DFT results

SCAN run on Ga4Sb3P (space group P-43m) (remark: doubtful: it includes the strain energy of another functional's geometry) finished: energy of mixing ΔE_mix (reference states: GaSb and GaP, both in space group F-43m) = 53.26 meV/atom